With RPBE, we obtain for the $\mathrm{Nb_{Ti}}$ defect in α-Ti [#194] (remark: the same calculation in PBEsol missed its lab check) a lowest principal value of the force dipole tensor (positive when it dilates the crystal) of 0.3 eV, a P$_{2}$, elastic dipole tensor eigenvalue with P$_{1}$ ≤ P$_{2}$ ≤ P$_{3}$ (positive for expansion) of 0.3 eV and a maximum eigenvalue of the elastic dipole tensor P$_{ij}$ (positive = expansive) of 1.6 eV.
With DFT-HSE06, we obtain for interstitial H in zinc-blende CdTe [F-43m] (in its lowest form at each charge) (remark: not checked against measurements) an algebraically smallest eigenvalue of P$_{ij}$, the elastic dipole tensor, in the +1 charge state with E$_{F}$ at the valence-band edge (positive if the crystal expands) of 5.0 eV, a middle of the three eigenvalues of the elastic dipole P, charge state q = +1, Fermi level pinned at the VBM, P > 0 for expansion of 5.0 eV and a most positive principal value of the elastic dipole tensor for charge state +1, Fermi level pinned at the VBM (positive for an expansive defect) of 6.5 eV.
Calculations on the ($\mathrm{V_{Al}}$ + $\mathrm{B_{Al}}$) complex in AlN (in its lowest form at each charge) with DFT-HSE06 (remark: not checked against measurements) yield an algebraically smallest eigenvalue of P$_{ij}$, the elastic dipole tensor, in the -2 charge state with E$_{F}$ at the valence-band edge (positive if the crystal expands) of -20.0 eV, a middle of the three eigenvalues of the elastic dipole P, charge state q = -2, Fermi level pinned at the VBM, P > 0 for expansion of 0.2 eV and a most positive principal value of the elastic dipole tensor for charge state -2, Fermi level pinned at the VBM (positive for an expansive defect) of 4.7 eV.
Calculations on the $\mathrm{Cr_{i}}$ defect in alpha-quartz SiO$_{2}$ [#154] (in the lowest form on its migration path) with DFT-HSE06 (remark: a rival form or path lies close; the supercell may bias an open shell's anisotropy; not checked against measurements) yield a minimum principal component of the elastic dipole tensor for q = 0 (positive = expansive) of -1.8 eV, an intermediate eigenvalue of the elastic dipole tensor in charge state 0 (positive for lattice expansion) of 0.8 eV and a maximum eigenvalue of the elastic dipole tensor P$_{ij}$ for q = 0 (positive = expansive) of 17.8 eV.